Simulation summary

HSE06 on r²SCAN geometries run on amorphous In-Zn-O with In:Zn = 5:1, O atom (bonded to 3 In and 1 Zn; 3.33 Å from the defect) at an O vacancy holding two H (charge 0; as two H on metals; the missing O was bonded to 3 In; nearest metals In at 1.8 Å, In at 2.2 Å, In at 2.3 Å, In at 3.1 Å and In at 3.3 Å) (remark: such values missed their lab check; a learned potential made the glass; includes a lasting rearrangement of the glass) finished: C_Q(¹⁷O) = 2.41 MHz
HSE06 on r²SCAN geometries run on amorphous In-Ga-Zn oxide (In:Ga:Zn = 1:2:1), O atom (bonded to 1 In and 2 Ga; 2.55 Å from the defect) at an O vacancy with one H 3.3 Å away (charge -1; as H on metal; the missing O was bonded to 2 Ga and 1 Zn; the metals nearest to the vacant site are In at 1.5 Å, Ga at 1.8 Å, Zn at 2.1 Å, In at 3.2 Å and Ga at 3.3 Å) (remark: such values missed their lab check; a learned potential made the glass; metals trap two of the electrons, and in HSE06 such forms are almost never as stable as charge +1) finished: C_Q(¹⁷O) = 5.58 MHz
LAK on r²SCAN geometries run on amorphous In-Ga-O with In:Ga = 1:1, O atom (bonded to 3 In and 1 Ga; 2.77 Å from the defect) at interstitial H (charge -1; as a hydroxyl; nearest metals Ga at 2.4 Å, In at 2.7 Å, In at 2.8 Å, Ga at 3.0 Å and Ga at 3.1 Å) (remark: such values missed their lab check; a learned potential made the glass; it may ionize in a larger cell; metals trap two of the electrons, and in HSE06 such forms are almost never as stable as charge +1) finished: C_Q(¹⁷O) = -1.44 MHz
r²SCAN with semicore states run on amorphous In-Ga-O with In:Ga = 1:5, O atom (bonded to 3 Ga at 1.80 to 1.91 Å), pristine, quenched model 5 (remark: such values missed their lab check; a learned potential made the glass) finished: C_Q(¹⁷O) = 4.57 MHz
LAK on r²SCAN geometries run on amorphous mixed oxide of indium, gallium and zinc in the atomic proportions 3:2:1, O atom (bonded to 3 In; to 4 In without the defect; 3.00 Å from the defect) at an O vacancy with one H 2.3 Å away (charge -1; as H on metal; the missing O was bonded to 2 In and 2 Ga; the metals nearest to the vacant site are In at 1.8 Å, Ga at 2.2 Å, In at 2.4 Å, Ga at 2.4 Å and In at 2.8 Å) (remark: such values missed their lab check; a learned potential made the glass; metals trap two of the electrons, and in HSE06 such forms are almost never as stable as charge +1) finished: C_Q(¹⁷O) = 3.03 MHz
HSE06 on r²SCAN geometries run on amorphous In-Zn oxide (In:Zn = 1:2), O atom (neighbours Zn at 1.91 Å (which has 3 O), Zn at 2.00 Å (5 O), Zn at 2.04 Å (4 O), Zn at 2.20 Å (5 O); 2.49 Å from the defect) at an O vacancy holding one H (charge +1; as H on metal; the missing O was bonded to 4 Zn; nearest metals Zn at 1.8 Å, Zn at 1.8 Å, Zn at 2.0 Å, Zn at 2.4 Å and Zn at 3.1 Å) (remark: such values missed their lab check; a learned potential made the glass) finished: C_Q(¹⁷O) = 2.80 MHz, η (EFG) = 0.30
r²SCAN run on amorphous mixed oxide of indium, gallium and zinc in the atomic proportions 2:3:1, O atom (bonded to 1 In and 2 Ga; 3.47 Å from the defect) at an O vacancy holding two H (charge 0; as two H on metals; the missing O was bonded to 1 In and 2 Ga; nearest metals Ga at 1.8 Å, In at 2.2 Å, Ga at 2.4 Å, Ga at 3.4 Å and Ga at 3.8 Å) (remark: such values missed their lab check; a learned potential made the glass) finished: C_Q(¹⁷O) = 4.97 MHz, η (EFG) = 0.48
HSE06 on r²SCAN geometries run on InGaZnO4 (amorphous, quench rate = 3 K/ps), O atom (bonded to 2 Ga and 1 Zn; 3.31 Å from the defect) at interstitial H (charge +1; as a hydroxyl; nearest metals In at 2.6 Å, In at 2.6 Å, In at 2.6 Å, Zn at 2.7 Å and Zn at 3.0 Å) (remark: such values missed their lab check; a learned potential made the glass) finished: C_Q(¹⁷O) = 5.30 MHz
LAK on r²SCAN geometries run on amorphous mixed oxide of indium, gallium and zinc in the atomic proportions 2:1:3, O atom (neighbours Zn at 2.08 Å (which has 4 O), In at 2.11 Å (4 O), In at 2.11 Å (5 O), In at 2.35 Å (6 O); 1.98 Å from the defect) at an O vacancy (charge +2; the missing O was bonded to 2 In and 2 Zn; nearest metals Zn at 2.1 Å, In at 2.3 Å, In at 2.3 Å, Zn at 2.4 Å and Zn at 3.5 Å) (remark: such values missed their lab check; a learned potential made the glass) finished: C_Q(¹⁷O) = 2.09 MHz, η (EFG) = 0.87
r²SCAN run on amorphous Ga-Zn-O with Ga:Zn = 5:1, O atom (bonded to 3 Ga; 3.00 Å from the defect) at an O vacancy with one H 2.4 Å away (charge -1; as H on metal; the missing O was bonded to 2 Ga and 1 Zn; the metals nearest to the vacant site are Ga at 1.5 Å, Zn at 1.7 Å, Ga at 2.1 Å, Ga at 2.6 Å and Ga at 2.9 Å) (remark: such values missed their lab check; a learned potential made the glass; metals trap two of the electrons; the sign means little, as η is near 1) finished: C_Q(¹⁷O) = 4.74 MHz, η (EFG) = 0.99
LAK on r²SCAN geometries run on amorphous In-Ga-Zn oxide (In:Ga:Zn = 1:1:2), O atom (bonded to 1 Ga and 2 Zn; 3.40 Å from the defect) at interstitial H (charge -1; as H on metal; nearest metals Zn at 1.6 Å, Ga at 1.8 Å, Zn at 2.9 Å, Ga at 3.0 Å and Ga at 3.3 Å) (remark: such values missed their lab check; a learned potential made the glass; usually not the lowest form at this charge; includes a lasting rearrangement of the glass) finished: C_Q(¹⁷O) = -4.39 MHz
r²SCAN run on amorphous In-Ga-O with In:Ga = 2:1, O atom (bonded to 3 In; 3.90 Å from the defect) at an O vacancy (charge +2; the missing O was bonded to 2 In and 1 Ga; nearest metals Ga at 2.0 Å, In at 2.2 Å, In at 2.6 Å, In at 3.0 Å and Ga at 3.4 Å) (remark: such values missed their lab check; a learned potential made the glass) finished: C_Q(¹⁷O) = 4.24 MHz, η (EFG) = 0.49
LAK on r²SCAN geometries run on amorphous In-Ga-Zn oxide (In:Ga:Zn = 1:4:1), O atom (bonded to 3 Ga at 1.87 to 1.99 Å), defect-free, quenched sample 4 (remark: such values missed their lab check; a learned potential made the glass) finished: C_Q(¹⁷O) = 4.55 MHz
r²SCAN with semicore states run on amorphous In-Ga-Zn oxide (In:Ga:Zn = 5:1:6), O atom (bonded to 2 In, 1 Ga and 1 Zn at 1.82 to 2.19 Å), defect-free, quenched sample 7 (remark: such values missed their lab check; a learned potential made the glass; the sign means little, as η is near 1) finished: C_Q(¹⁷O) = -2.11 MHz
LAK on r²SCAN geometries run on amorphous In-Zn-O with In:Zn = 1:5, O atom (bonded to 1 In and 2 Zn; to 1 In and 3 Zn without the defect; 3.52 Å from the defect) at an O vacancy (charge +2; the missing O was bonded to 1 In and 3 Zn; nearest metals Zn at 2.2 Å, In at 2.3 Å, Zn at 2.3 Å, Zn at 2.5 Å and Zn at 3.3 Å) (remark: such values missed their lab check; a learned potential made the glass) finished: C_Q(¹⁷O) = -5.37 MHz
r²SCAN with semicore states run on amorphous In-Ga-O with In:Ga = 3:1, O atom (bonded to 2 In and 1 Ga at 1.90 to 2.29 Å), pristine, quenched model 6 (remark: such values missed their lab check; a learned potential made the glass) finished: C_Q(¹⁷O) = 4.74 MHz